Computed values

Within r2SCAN shifted to the HSE06 gap, ZnGa₂TeS₃ (space group P1) is found to have a refractive index extrapolated to infinite wavelength of 2.50, a high-frequency dielectric constant ε∞ of 6.27, a refractive index at 589 nm of 2.67, an optical birefringence (λ → ∞) of 0.038, an optical anisotropy Δn (589 nm) of 0.049 and a direct absorption onset at α = 1 μm⁻¹ of 2.86 eV.
HfTiCo2Bi2 (space group Pm) was studied in r2SCAN shifted to the HSE06 gap, where its refractive index extrapolated to infinite wavelength equals 4.37, its high-frequency dielectric constant ε∞ equals 19.1, its refractive index at 589 nm equals 7.22, its optical birefringence (λ → ∞) equals 0.011, its optical anisotropy Δn (589 nm) equals 0.238 and its direct absorption onset at α = 1 μm⁻¹ equals 1.74 eV.
Within r2SCAN+rVV10 shifted to the HSE06 gap, C14H12ClN3OS (space group P-1) is found to have a refractive index extrapolated to infinite wavelength of 1.88, a high-frequency dielectric constant ε∞ of 3.53, a refractive index at 589 nm of 1.96, an optical birefringence (λ → ∞) of 0.538, an optical anisotropy Δn (589 nm) of 0.636 and an Abbe number (νd) of 14.
Rb₂KMg₂Cl₇ (space group I4/mmm) was studied in r2SCAN+rVV10 shifted to the HSE06 gap, where its refractive index extrapolated to infinite wavelength equals 1.64, its high-frequency dielectric constant ε∞ equals 2.70, its refractive index at 589 nm equals 1.66, its optical birefringence (λ → ∞) equals 0.001, its optical anisotropy Δn (589 nm) equals 0.001 and its Abbe number (νd) equals 51.